At the HSE06 level, SrCd₆Zn₂Ag₂ in #38 (remark: doubtful) shows an energy of mixing from SrCd6Zn4 and SrCd6Ag4 in the P-6m2 structure of 2.352 meV/atom.